DFT results

baddeleyite-type hafnium oxide, tin on the hafnium site neighboring aluminum on the hafnium site, lowest formation energy configuration for each q | DFT-r2SCAN (remark: not checked against measurements) | lowest of the three principal elastic dipole components, charge -1, Fermi level pinned to the VBM (positive = lattice dilation) -15.2 eV | intermediate principal component of the defect elastic dipole in charge state -1, Fermi energy at the valence-band maximum, positive for a defect that expands the host -4.9 eV | maximum principal elastic dipole, charge -1, EF − E_VBM = 0 (positive for expansion) 2.9 eV
zinc-blende ZnS(110), with one H2S for each top Zn, a third of them split into SH and H, reaction S-H* + SiH3(NiPr2) → S-SiH3* + HNiPr2 (first ligand exchange), 1.22 nm² cell | transition-state theory on r2SCAN+rVV10 (remark: this method missed its lab check on barriers; a barrierless path may exist; a lower path may exist; the products lie above the transition state; the reference surface relaxed to a lower form) | log k (base 10, s⁻¹) referenced to the adsorbed state, T = 100 °C 6.8 | log k (base 10, s⁻¹) referenced to the adsorbed state, T = 200 °C 7.9 | log k (base 10, s⁻¹) referenced to the adsorbed state, T = 300 °C 8.6 | log k (base 10, s⁻¹) referenced to the adsorbed state, T = 400 °C 9.1
all-amorphous HfO2-on-InGaZnO4 stack, Hf atom (bonded to 6 O at 2.02 to 2.35 Å; bonded to the added O; 0.5 Å into the amorphous HfO2 from the interface) at interstitial O (charge 0; 0.5 Å into the amorphous HfO2 from the interface) in a stack | HSE06 ΔSCF (remark: atoms' shifts narrowly missed their lab check; one small model of the interface; the frozen core made Hf's shifts 21% too large in test molecules) | Hf 4f BE shift (reference: mean peak position inside the amorphous HfO2, defect absent) 0.49 eV
reaction Al(acac)Cl2* → Al(acac)Cl* + Cl* on Al/Cu-terminated θ-CuAl2(101), acac: acetylacetonate | rev-vdW-DF2 (remark: this method missed its lab check; no saddle, as the path falls straight to the products; the top lies below the separated reactants or products) | top of the proposed energy profile, referenced to the adsorbed reactant -0.01 eV | E_max(proposed path) − E(gas-phase reactant) -1.11 eV
In-Zn-O in the amorphous phase (In:Zn at. ratio 5:1), O atom (neighbours Zn at 2.04 Å (which has 4 O), In at 2.07 Å (5 O), In at 2.16 Å (6 O), In at 2.52 Å (6 O); 2.38 Å from the defect) at an O vacancy (charge +2; the missing O was bonded to 4 In; nearest metals In at 2.4 Å, In at 2.4 Å, In at 2.5 Å, In at 2.6 Å and Zn at 3.7 Å) | r2SCAN with half a core hole (remark: such values missed their lab check; a learned potential made the glass) | change in oxygen K-edge X-ray absorption onset energy from that of the same atom without the defect -0.69 eV | O K-edge absorption centroid shift relative to the same atom without the defect -0.31 eV
Ruddlesden-Popper-type Sr5Ti4O13 with zirconium substituting for 2 of the titanium atoms in 2 formula units, lowest arrangement found, stress-free, space group Cc, the ideal Ruddlesden-Popper cell's axes a ≤ b, single domain at 0 K and fixed strain | DFT (LDA) (remark: the same calculation in r2SCAN+rVV10 missed its lab check; seems to include a switch that may be irreversible; the cell is polar, so this may be a frozen ferroelectric's response) | ΔD/(ε0 ΔE) along b between E = ±1 MV/cm 152 | field-induced polarization at 1 MV/cm along the b axis, for the stiffer field polarity 10.12 μC/cm² | b-axis energy storage density (ESD) at 1 MV/cm in the stiffer sense 4.47 J/cm³ | field-induced polarization at 1 MV/cm along b in the softer sense 16.70 μC/cm² | energy storage density at 1 MV/cm along b, in the softer direction 5.84 J/cm³
amorphous In-Ga-Zn oxide (In:Ga:Zn = 5:1:6), Zn atom (bonded to 4 O; 3.94 Å from the defect) at an O vacancy (charge +2; the missing O was bonded to 1 In and 3 Zn; nearest metals Zn at 2.2 Å, In at 2.3 Å, Zn at 2.3 Å, Zn at 2.9 Å and Zn at 3.7 Å) | HSE06 on r2SCAN geometries (remark: such values missed their lab check; a learned potential made the glass; includes a lasting rearrangement of the glass) | ⁶⁷Zn quadrupolar coupling constant C_Q -20.7 MHz
nickel monosilicide [Pnma], chromium on the silicon site | RPBE on r2SCAN geometries (remark: not checked against measurements) | dissolution energy of Cr with elemental bulk Cr and Si as reference states 1.76 eV
gallium nitride, calcium on the gallium site neighboring arsenic on the nitrogen site, charge +2, spin 1/2, about C1 symmetry, nucleus: Ga with 3 N at 1.90 to 1.94 Å and 1 As at 2.38 Å, 2.38 Å from the atom with the most spin | PBEsol on HSE06 geometries (remark: the isotropic part lacks core polarization) | isotropic hf interaction constant a of ⁶⁹Ga 13.2 MHz | b(⁶⁹Ga) (axial hf term, A∥ = a + 2b) 14.8 MHz
germanium, substitutional silicon dopant neighboring a substitutional indium dopant, at the measured lattice, charge -1, atom: Si with 3 Ge at 2.39 Å and 1 In at 2.52 Å, part of the defect | HSE06 ΔSCF on r2SCAN geometries (remark: such values missed their lab check; one k-point can split like atoms by about 0.3 eV; the frozen core may make Si's shifts 10 to 20% too large) | Si 2p binding energy minus that of silicon substituting for germanium in charge state 0 -0.70 eV
the reactant complex of the gas-phase abstraction ScCp2Cl + CH3 → ScCp2 + CH3Cl, doublet | PW6B95-D3(BJ)//ωB97X-D3(BJ) (remark: not checked against measurements) | 298 K enthalpy referenced to the isolated reactants -23.3 kJ/mol
Ga-As bond breaking by HBr(aq) in GaAs modeled as a Ga(OH)2(H2O)-AsH2 cluster, via initial addition of the incoming ligand to the metal, 1 M etchant as a preformed complex, 3 added explicit waters | ωB97M-V/C-PCM//B3LYP-D4 (remark: this method missed its lab check; includes the metal's uptake of water; the metal may hold too few waters) | second-intermediate free energy referenced to the free reactants (bond not yet broken, entering group other than water bonded to the metal, 25 °C) -13.6 kJ/mol
Si→As substitution at the coincident-site-lattice interface of C54 TiSi2(001) and TiN(111) with N termination, substituting on the most open Si site, one solute atom per 1.38 nm², matched at 7:19 surface cells, rotated by 4.2°, TiN strained by -3.1% and -3.6%, with a the shortest axis and c the longest | DFT-r2SCAN (remark: not checked against measurements; an idealized interface, with no sites tried inside the TiN) | ΔE_seg from a substitutional site in bulk TiSi2 (negative = attractive) 0.23 eV
bixbyite yttrium oxide, iron on the yttrium site, charge +2, spin 3/2, on the Y site with 6 O at a mean 2.28 Å, about S6 symmetry, nucleus: O with 1 Fe at 1.94 Å and 3 Y at 2.39 to 2.42 Å, 1.94 Å from the atom with the most spin, mean of 6 alike | DFT-HSE06 | Np↑ − Np↓ in the atom's PAW sphere -0.047 electrons
CH2CHCHO + O → CH2CHCO + OH reaction with all species adsorbed on Ni(111) | rev-vdW-DF2 (remark: not checked against measurements) | reaction energy with each species adsorbed separately 0.19 eV
the gas-phase protolysis Hf(CH3O)2(OH)2 + H2O → Hf(CH3O)(OH)3 + CH3OH | ωB97X-D3(BJ) | ΔrS(298 K, 1 bar) 16.8 J/(mol K) | zero-point energy correction to the reaction enthalpy 1.6 kJ/mol
amorphous In-Zn oxide (In:Zn = 2:1), O atom (neighbours Zn at 2.01 Å (which has 4 O), In at 2.03 Å (4 O), In at 2.17 Å (6 O), In at 2.23 Å (6 O); 3.92 Å from the defect) at an O vacancy (charge +2; the missing O was bonded to 3 In and 1 Zn; nearest metals In at 2.3 Å, Zn at 2.4 Å, In at 2.7 Å, In at 2.8 Å and In at 3.0 Å) | r2SCAN with a full core hole (remark: such values missed their lab check; a learned potential made the glass; includes a lasting rearrangement of the glass) | change in oxygen K-edge X-ray absorption onset energy from that of the same atom without the defect 0.20 eV | O K-edge absorption centroid shift relative to the same atom without the defect 0.03 eV
Nb [Im-3m], S on Nb's site at the 1/2⟨111⟩ screw dislocation, Burgers vector 1/2⟨111⟩, line along ⟨111⟩, one defect per 8.5 Å of line | RPBE on PBEsol geometries (remark: the same calculation in r2SCAN missed its lab check in other metals) | segregation energy to the dislocation, sign chosen so that positive means attraction 0.86 eV
β-gallium oxide [C2/m], titanium on the gallium site neighboring aluminum on the gallium site, charge 0, spin 1/2, on the Ga site with 6 O at a mean 2.00 Å and the Ga site with 6 O at a mean 2.00 Å, about C1 symmetry, nucleus: O with 2 Ga at 1.82 to 1.93 Å and 1 Ti at 2.01 Å, 2.01 Å from the atom with the most spin | PBEsol on HSE06 geometries (remark: the sign means little, as η is near 1) | ¹⁷O nuclear quadrupole coupling e²Qq/h -3.60 MHz
Ta5N6 [P63/mcm], Mn migration by the interstitial mechanism | PBEsol on r2SCAN geometries (remark: not checked against measurements; a lower path may be missing; may be a little too low, as the path may rely on the cell's periodic images) | barrier to migration parallel to the (001) plane 4.16 eV | upper bound on the barrier to 3D long-range migration, Em 6.43 eV | highest saddle-point energy along the Mn diffusion path relative to bulk Mn 6.25 eV
amorphous phase of In-Ga-Zn-O with 4:1:1 cation stoichiometry, O atom (bonded to 3 In and 2 Zn; 3.43 Å from the defect) at interstitial H (charge +1; as a hydroxyl; nearest metals Zn at 2.5 Å, In at 2.6 Å, In at 2.6 Å, In at 3.3 Å and Zn at 3.4 Å) | LAK on r2SCAN geometries (remark: such values missed their lab check; a learned potential made the glass) | ¹⁷O quadrupole coupling constant (C_Q) -1.80 MHz
hexagonal lanthanum oxide [P-3m1], nickel on the lanthanum site, charge q = -1, electron spin 1, symmetry ≈ C_3v | DD-PBE0 on HSE06 geometries | net spin magnetization summed over all La sites 0.01 electrons | net spin magnetization summed over all Ni sites 1.77 electrons | net spin magnetization summed over all O sites 0.22 electrons
monoclinic ZrO2 (P21/c) alloyed with Zn and W at 6.25% and 6.25% of the metal sites, respectively, zero stress, one Zr28Zn2W2O64 special quasirandom structure (SQS) | DFT-r2SCAN (remark: not checked against measurements) | mean high-frequency relative permittivity 4.96
4H-SiC(000-1) with H on all other sites, reaction PH3(g) → PH2* + H* (dissociative adsorption) at two neighbouring top atoms (bare C and bare C), lateral cell area of 0.98 nm² | ωB97M-V//r2SCAN+rVV10 (remark: not checked against measurements) | E_ads before reaction (negative = bound) -1.93 eV | energy change on going from the separated reactants to the product -4.43 eV